Calculated properties

Formula & Case & Method & Remark & Result \\
\hline
otherwise clean InAs(001) with the β2(2×4) reconstruction & reaction Cl* + H* → HCl(g) (recombinative desorption) at a threefold atom at the trench's edge and the dimer atom that it bears (In-Cl and As-H), A = 2.96 nm² per surface cell & rev-vdW-DF2//r2SCAN+rVV10 & not checked against measurements & ΔE$_{rxn}$ (separated products) 1.05 eV; E$_{rxn}$, adsorbed final state, no desorption 0.80 eV; product desorption energy 0.25 eV \\
the reaction SiH3CH3* → CH3* + SiH3* on Si-terminated tetragonal MoSi2(112) precovered with 4.0 N(CH3)2 per nm² & 1.24 nm² cell & optB88-vdW//rev-vdW-DF2 & not checked against measurements; an adsorbed state may be short-lived & reaction energy for separately adsorbed reactants and products -0.20 eV \\
clean GaN (10$\bar{1}$0) facet & reaction Zn(C2H5)2(g) → ZnC2H5* + C2H5* (dissociative adsorption; ZnC2H5 goes to the N atom and C2H5 to the Ga atom) at two top atoms that face each other across a trough (bare Ga and bare N), A = 1.32 nm² per surface cell & ωB97M-V//r2SCAN+rVV10 & not checked against measurements & reaction energy from separated reactants to product -2.29 eV \\
the reaction AlH(N(CH3)3)* → Al(N(CH3)3)* + H* on Al/Cu-terminated θ-CuAl2(101) & - & r2SCAN+rVV10//rev-vdW-DF2 & this method puts whole depositions too far uphill & reaction energy for separately adsorbed reactants and products -0.35 eV \\
breakdown of CHCN already adsorbed on Co/Si-terminated CoSi$_2$(110) into CH* and CN* & - & rev-vdW-DF2 & not checked against measurements & reaction energy for separately adsorbed reactants and products 0.31 eV \\
dissociation of adsorbed Al(CH$_3$)$_3$Cl into Al(CH$_3$)$_3$* and Cl* on Al-terminated Ni$_2$Al$_3$(10$\bar{1}$1) & - & rev-vdW-DF2 & this method puts whole depositions too far uphill & reaction energy for separately adsorbed reactants and products -0.32 eV \\
the reaction CHCHCH* → C2H2* + CH* on Si/Ti-terminated C54-TiSi2(131) (axes a < b < c) & - & RPBE//rev-vdW-DF2 & not checked against measurements & reaction energy for separately adsorbed reactants and products -0.02 eV \\
borophosphosilicate glass with a 3:2:14 molar ratio of boron to phosphorus to silicon (model composition Si$_{28}$B$_6$P$_4$O$_{75}$) & reaction P-O + HCl → P-Cl + H-O of one molecule with one P-O bond, at one 1.57 Å bond chosen for a low-energy saddle point, where the P under attack has 4 O neighbours and the leaving O has 1 P and 1 Si, its other bond lying at 151° to this one & rev-vdW-DF2 on r2SCAN+rVV10 geometries & the same calculation in r2SCAN+rVV10 missed its lab check on reaction energies; the glass is a bond-switching model & energy of the product minus that of the free molecule plus the empty glass -0.10 eV \\
CH$_3$OH* to CH$_3$* + OH* conversion on a cymene-precovered Ru(10$\bar{1}$5) surface (0.6 cymene per nm²) & 1.69 nm² cell, cymene: p-cymene & RPBE//rev-vdW-DF2 & not checked against measurements; the search may have missed a lower arrangement of the layer & reaction energy for separately adsorbed reactants and products -1.19 eV \\
(110)-oriented silicon in which every top surface atom carries one F atom & etch step H(g) → H (on the site's own Si), with the surface's Si-Si parted (the first reaction of H• near the Si-Si back bond of (*Si)(*SiF)SiF2; once the site has reacted with 1 F2), simulation cell of 1.25 nm² & HSE06-D3(BJ)//r2SCAN+rVV10 with a CCSD(T) cluster correction & not checked against measurements & product energy relative to the separated reactants -1.26 eV \\
breakdown of CHCHC already adsorbed on Si/Ti-terminated Ti$_5$Si$_3$(0001) into CHC* and CH* & - & optB88-vdW//rev-vdW-DF2 & not checked against measurements; the program warned about an electronic state & reaction energy for separately adsorbed reactants and products -0.86 eV \\
the reaction SiH3CH3* → CH3* + SiH3* on Co/Si-terminated CoSi(100) precovered with 1.9 (EtCp) per nm² & 1.56 nm² cell & r2SCAN+rVV10//rev-vdW-DF2 & not checked against measurements; it may split as it lands; the slab's lower magnetic state isn't used & reaction energy for separately adsorbed reactants and products -0.25 eV \\
conversion of adsorbed Mo((CH$_3$)$_3$CN)2(N(CH$_3$)$_2$)2 into Mo((CH$_3$)$_3$CN)2(CH$_3$NCH$_2$)(N(CH$_3$)$_2$) and an H atom, both adsorbed, on molybdenum (110) precovered by 24.0 B atoms per square nanometre & in-plane cell area 1.75 nm² & optB88-vdW//rev-vdW-DF2 & this method puts whole depositions too far uphill; the search may have missed a lower arrangement of the layer; the products may have a lower form, or attract & reaction energy for separately adsorbed reactants and products -0.02 eV \\
organosilicate glass (SiCOH) with CH2 as a quarter of its bridges (modelled as Si32C16O48H32) & reaction Si-O + CH3OH → Si-OCH3 + H-O of one molecule with one Si-O bond, at one 1.62 Å bond picked as typical, with the attacked Si bonded to 3 O and 1 C, and the leaving O to 2 Si at an angle of 143° to the bond & PBE0-D3(BJ) on r2SCAN+rVV10 geometries & the same calculation in r2SCAN+rVV10 missed its lab check on reaction energies; the glass is a bond-switching model; other bonds change too & energy of the product minus that of the free molecule plus the empty glass 1.19 eV \\
a-Si:H with 10 at.% H (H$_{12}$Si$_{108}$ model) & reaction Si-Si + HCl → Si-Cl + H-Si of one molecule with one Si-Si bond, representative 2.29 Å Si–Si bond, attacked Si with 1 H + 3 Si neighbours, leaving Si with 4 Si at 103°, 113°, 123° to the bond & r2SCAN+rVV10 & this method missed its lab check on reaction energies; a learned potential made the glass; other bonds change too; some cells of the glass have a lower form; the attacked bond doesn't fully break & energy of the product minus that of the free molecule plus the empty glass 0.71 eV \\
surface reaction CH$_3$OH* → CH$_3$* + OH* on Rh(211) precovered with 1.7 (EtCp)/nm² & in-plane cell area 1.78 nm² & r2SCAN+rVV10//rev-vdW-DF2 & not checked against measurements; the slab's lower magnetic state isn't used & reaction energy for separately adsorbed reactants and products -1.09 eV \\
otherwise H-covered Ge(110) & reaction I* + H* → HI(g) (recombinative desorption) at two bonded surface atoms (Ge-I and Sn-H), 1.36 nm² cell & RPBE//r2SCAN+rVV10 & not checked against measurements & ΔE$_{rxn}$ (separated products) 1.01 eV; E$_{rxn}$, adsorbed final state, no desorption 1.18 eV; product desorption energy -0.17 eV \\
reaction Hf(MeCp)2(NH2)* → Hf(MeCp)2(NH)* + H* on Hf/N-terminated HfN(100) & - & rev-vdW-DF2 & this method puts whole depositions too far uphill; an adsorbate's ring lies on the surface, and has nearly left its metal & reaction energy for separately adsorbed reactants and products -0.59 eV \\
(111) face of Cu$_2$O with no preadsorbed species & etch step HCl(g) → Cl (on 1 Cu) + H (on 1 O), with the surface's Cu-Cu formed, and Cu-Cu parted (HCl splitting its H-Cl bond, starting over Cu and O), simulation cell of 1.24 nm² & rev-vdW-DF2//r2SCAN+rVV10 & not checked against measurements; the surface is metastable, as it has a lower form & product energy relative to the separated reactants -1.62 eV \\
COOH* → CO* + OH* on the Si-terminated HfSi(210) surface (b < c < a) & - & RPBE//rev-vdW-DF2 & not checked against measurements & reaction energy for separately adsorbed reactants and products -1.16 eV \\
reaction Al(CH3CH(CH2)CH3)(acac)* → Al(CH3CH(CH2)CH3)* + acac* on Al/Cu-terminated η2-CuAl(001) (axes b < c < a) & acac: acetylacetonate & r2SCAN+rVV10//rev-vdW-DF2 & this method puts whole depositions too far uphill & reaction energy for separately adsorbed reactants and products 1.46 eV \\
Ge(110), with one H on each top Ge atom & etch step (*Ge)(*GeH)2GeF + F2(g) → (*Ge)(*GeH)GeF2 + *GeHF (F2 breaking the Ge-Ge chain bond), 1.36 nm² cell & HSE06-D3(BJ)//r2SCAN+rVV10 & not checked against measurements; the molecule's second half may instead land elsewhere or escape & product energy relative to the separated reactants -5.45 eV \\
the reaction TaCp(CO)2* → TaCp(CO)* + CO* on N-terminated ε-TaN(10-11) & - & r2SCAN+rVV10//rev-vdW-DF2 & this method puts whole depositions too far uphill; a pose with a barely broken bond is lower & reaction energy for separately adsorbed reactants and products -0.52 eV \\
chlorine-passivated Si$_{0.5}$Ge$_{0.5}$(100)-2×1 surface with a single Cl bonded to every dimer atom & etch step (*Si)SiCl3 → *SiCl + SiCl2(g) (SiCl2 leaving; once the site has reacted with 2 HCl), at the Si initially bonded to Cl at 2.04, 2.04 and 2.04 Å and to Si at 2.38 Å, breaking its 2.04 Å and 2.38 Å bonds, 1.22 nm² cell & RPBE//r2SCAN+rVV10 & r2SCAN+rVV10 missed its lab check on desorption; includes the strain of a crowded layer; may include the relief of strain in an etched pit; one random arrangement of the alloy & ΔE$_{rxn}$ (to separated products) 0.05 eV; desorption energy of the gas-phase product -0.41 eV \\
CH$_3$NH$_2$* dissociation into CH$_3$* + NH$_2$* on ScSi(010) with a mixed Sc/Si termination (c < a < b) & - & optB88-vdW//rev-vdW-DF2 & not checked against measurements & reaction energy for separately adsorbed reactants and products -1.22 eV \\
CuCl(110) & ligand transfer Cl* + Hacnac → acnac* + HCl (acnac = 4-iminopent-2-en-2-olate), which hands acnac to a top Cu atom (originally bonded to 3 Cl), 1.60 nm² cell & HSE06-D3(BJ)//r2SCAN+rVV10 & not checked against measurements; the whole slab distorted, so it may not be the real surface & energy change of reaction at infinite separation of reactants and products, using the lowest-energy form of the surface found 0.64 eV \\
a-As$_2$Se$_3$ & reaction Se-Se + H2 → Se-H + H-Se of one molecule with one Se-Se bond, one 2.36 Å bond taken as representative, with the attacked Se bonded to 1 Se and 1 As and the leaving Se bonded to 1 Se and 1 As at an angle of 108° to the bond & rev-vdW-DF2 on r2SCAN+rVV10 geometries & the same calculation in r2SCAN+rVV10 missed its lab check on reaction energies; a learned potential made the glass & energy of the product minus that of the free molecule plus the empty glass 0.29 eV \\
reaction N2* → 2 N* on Si-terminated NbSi2(10-12) precovered with 5.9 N per nm² & in-plane cell area 1.53 nm² & rev-vdW-DF2 & not checked against measurements; the surface itself rearranges; the layer rearranges into a lower form than its reference & reaction energy for separately adsorbed reactants and products -1.16 eV \\
the reaction AlH(CH3)2Cl* + RuCl3* → Ru(CH3)Cl3* + AlH(CH3)Cl* on Al/Ru-terminated RuAl(110) & - & r2SCAN+rVV10//rev-vdW-DF2 & this method puts whole depositions too far uphill; the slab's lower magnetic state isn't used & reaction energy for separately adsorbed reactants and products -1.19 eV \\
the reaction O2* → 2 O* on Ir(100) & - & RPBE//rev-vdW-DF2 & not checked against measurements & reaction energy for separately adsorbed reactants and products -2.06 eV \\
clean (111) surface of bixbyite In$_2$O$_3$ & ligand transfer O* + NbF5 → O-NbF4* + F*, which hands F to a top In atom (originally bonded to 5 O), surface area of 1.78 nm² per cell & rev-vdW-DF2//r2SCAN+rVV10 & not checked against measurements; a halogen has also taken the site of a surface O & minimum ΔE$_{rxn}$ over the sites sampled (separated reactants → product) -1.52 eV \\
a-GeSe & reaction Ge-Ge + H2S → Ge-SH + H-Ge of one molecule with one Ge-Ge bond, bond length 2.6 Å at one typical site, Ge under attack bonded to 3 Se and 1 Ge, leaving Ge to 2 Se and 1 Ge, inclined 94° and 103° to the bond & rev-vdW-DF2 on r2SCAN+rVV10 geometries & the same calculation in r2SCAN+rVV10 missed its lab check on reaction energies; a learned potential made the glass; the attacked bond doesn't fully break & energy of the product minus that of the free molecule plus the empty glass 1.38 eV \\